Computed values

According to PBE+D3(BJ), a sheet of Ga4Te2SeS [Cm] (3 layers) (remark: doubtful) has an ionisation energy of 5.1 eV.
According to AM05, cubic Sr2RuFeO6 [Fm-3m] (remark: not the ground state) has a N(E) within ~0.4 eV of EF of 0.501 states/eV per atom, a degree of spin polarisation around EF of 34.44 % and a maximum atom-resolved spin moment of 3.390 μB.
According to PBE+D3(BJ), phosphorus-site carbon (next to 3 Al and 1 In) in rhombohedral ordered In0.8Al0.2P0.6As0.4 [R3m] (16.7% C doping) has a calculated HOMO-LUMO gap of 0.000 eV.
At the DFT-PBE level, famatinite-type Cu3SbSe4 shows a N(E) within ~0.4 eV of EF of 0.443 states/eV per atom.
According to PET-OMat-S (machine-learned potential), InVC2 [P63mc] has an arithmetic mean of the Voigt and Reuss shear moduli of 41.22 GPa, a Young's modulus (Voigt–Reuss–Hill average) of 112.0 GPa, an elastic constant C11 of 214.1 GPa, an elastic constant C12 of 128.5 GPa, an elastic constant C13 of 82.69 GPa and an elastic constant C33 of 186.9 GPa.
According to EAM (force field), orthorhombic W2Mo (010) [Fmmm] (6.8 Å thick) has a γ_surf of 2.4 J/m².
At the DFT-PBEsol level, scandium-site cadmium in rhombohedral ScGaZnO4 [R3m] (substituted fraction x = 1/4) shows a ΔE_sub of 7.9 eV.
At the DFT-PBEsol level, the (010) surface of VTaNbC3 [Imm2] (8.7 Å film) shows a N(E) within ~0.2 eV of EF of 0.452 states/eV per atom.
At the DFT-PBE level, bismuth-site lead in NiAs-type PtBi (substituted fraction x = 1/16) (remark: doubtful: it includes the strain energy of another functional's geometry) shows a ΔE_sub of 0.0 eV.
According to DFT-PBEsol, orthorhombic Nb2WVO8 [Cmm2] (remark: not the ground state) has a cell length a of 6.729 angstrom, a b of 6.820 angstrom and a lattice parameter c of 5.778 angstrom.
At the PBE+D3(BJ) level, rhombohedral SnZnSe2 [R3m] shows a formation energy per atom of -0.4 eV/atom.
According to SCAN, orthorhombic ordered ZrSn0.5Ge0.5O4 [Immm] has a reciprocal of the direction-averaged inverse hole effective mass of 1.667 m_e.
According to DFT (LDA), a neutral lead vacancy defect in trigonal MgPbI4 [P-3m1] (24-site supercell) has a net spin magnetisation per cell of 0.001 μB and a maximum atom-resolved spin moment of 0.000 μB.
At the EAM (force field) level, rhombohedral Fe3Co2 (0001) [R-3m] (4.1 Å thick) shows a γ_surf of 2.2 J/m².
According to PBE+D3, rocksalt ZnO (110) [Fm-3m] (6.1 Å thick) (remark: doubtful: it includes the strain energy of another functional's geometry) has a γ_surf of 1.7 J/m².
According to DFT-PBEsol, trigonal ordered MnS0.5Se0.5 (11-20) [P3m1] (6.0 Å thick) (remark: not the ground state; doubtful) has a N(E) within ~0.2 eV of EF of 0.340 states/eV per atom and a degree of spin polarisation around EF of 54.52 %.
At the WC level, tantalum-site tungsten in tetragonal TiTaAl6 [P4/mmm] (substituted fraction x = 1/4) shows a N(E) within ~0.4 eV of EF of 0.292 states/eV per atom.
According to DFT-r2SCAN, a neutral europium vacancy defect in tetragonal EuY2Se4 [I-42d] (pure-element reservoirs, 28-atom supercell) (remark: doubtful: it includes the strain energy of another functional's geometry) has a defect formation enthalpy ΔHf of 4.8 eV.
At the PET-OMAD-S (machine-learned potential) level, tetragonal AgPt [P4/mmm] shows an arithmetic mean of the Voigt and Reuss shear moduli of 56.88 GPa, a Young's modulus (Voigt–Reuss–Hill average) of 154.5 GPa, a Poisson's ratio (Hill) of 0.358, a polycrystalline longitudinal elastic wave velocity vl of 4.000 km s⁻¹, a S-wave velocity of the polycrystalline material of 1.882 km s⁻¹ and a θD from elastic constants of 252.0 K.
According to DFT-PBE, hexagonal ZrNb3B8 [P6/mmm] has a crystallographic density Dx of 6.641 g/cc, a mean nearest-neighbor separation of 2.017 angstrom, a cell length a of 6.251 angstrom, a lattice parameter c of 3.373 angstrom, a mean interatomic distance between zirconium and its 12 nearest neighbouring atoms of 2.479 angstrom and a mean interatomic distance between niobium and its 12 nearest neighbouring atoms of 2.467 angstrom.
According to DFT-PBE, a neutral beryllium vacancy defect (4-fold site) in hexagonal BaBe3O4 [P-62c] (pure-element reservoirs, 64-atom supercell) has a defect formation enthalpy ΔHf of 7.9 eV.
At the HSE06@PBE level, ZB GaAs (110) (18.4 Å thick) shows an ionisation energy of 5.2 eV. As measured, it has an ionisation energy of 5.4 eV (single crystal, (110) face, cleaved surface, photoelectric yield spectra).
According to DFT (LDA), tetragonal HfZr2N3 (001) [I4/mmm] (20.6 Å thick) (remark: doubtful: it includes the strain energy of another functional's geometry) has a γ_surf of 1.9 J/m².
At the DFT-PBEsol level, a neutral lead antisite on the tin site in rhombohedral PbSnSeTe [R3m] (pure-element reservoirs, 28-atom supercell) shows a defect formation enthalpy ΔHf of -0.2 eV.